r2SCAN+SOC gives Ta4ZrNbW2Co4 (#38) (-0.75% biaxial strain parallel to (001)) a density of states within about 0.4 eV of the Fermi level of 0.873 states/eV per atom, an energy relative to the unstrained cell of 1.561 meV/atom and a mean in-plane stress, positive in tension of -2.249 GPa.

r2SCAN+D3(BJ) gives NaPVO4 (#82) a largest spin moment on one atom of 2.294 μB.

hybrid DFT (HSE06) gives potassium lanthanum barium fluoride (KLaBaF6) (#174) (in the KLaPbF6 lattice) a lowest optical phonon at the zone centre (negative if imaginary) of 25.10 cm⁻¹.

PET-OMAD-S (machine-learned potential) gives MoV2C2 (R-3m) a lowest optical phonon at the zone centre (negative if imaginary) of 156.4 cm⁻¹.

rev-vdW-DF2 gives CeSnO4 (P4/mmm) (-3% biaxial strain in the (001) plane) (remark: without LO-TO splitting) a highest zone-center phonon of 579 cm⁻¹.

PET-OMat-S (machine-learned potential) gives potassium tantalum sulfide (K3TaS4) (#217) a lowest optical phonon at the zone centre (negative if imaginary) of 46.10 cm⁻¹.

PET-OMat-S (machine-learned potential) gives Hf4N (Pm-3m) (-0.75% uniaxial strain along [001]) an energy relative to the unstrained cell of 0.495 meV/atom and a uniaxial stress, positive in tension of -1.192 GPa.

PBEsol+DMFT gives CoSn2 (cobalt distannide) (#140) a largest lasting moment of a d shell in the paramagnet of 0.183 μB, a largest instantaneous moment of a d shell of 1.392 μB and a mass enhancement of the quasiparticles of 1.359.

In the lab, unstrained MgSe (zinc blende, F-43m) shows a band gap of 4.05 eV (300 K). hybrid DFT (HSE06) gives NiAs-type MgSe (P63/mmc) (+3% biaxial strain in the (0001) plane) a calculated smallest direct gap of 2.844 eV.

When Ag2Al (P63/mmc) is measured, the resistivity is 29.7 μΩ cm (298 K). DFT (PBEsol) gives Ag2Al (P-62m) a resistivity from phonons at 300 K (in the basal plane) of 5.557 μΩ cm, a resistivity from phonons at 300 K (along c) of 10.03 μΩ cm, an electron-phonon coupling constant λ of 0.256 and an electrons' mean free path at 300 K of 20.47 nm.

PBEsol+D3(BJ) predicts that SrCa3Au4As4 (C2/m) (remark: doubtful: it includes the strain energy of another functional's geometry) has a formation energy of -0.91 eV per atom.

hybrid DFT (HSE06) predicts that the Ba-Mg-Ag-Al compound BaMg2AgAl (#107) has a lowest optical phonon at the zone centre (negative if imaginary) of 76.64 cm⁻¹.